DFT results

1. gaseous MoCl5(py)⁺, singlet, cation of: pentachloro(pyridine)molybdenum: ωB97X-D3(BJ) max. bond angle Cl-Mo-N 180 deg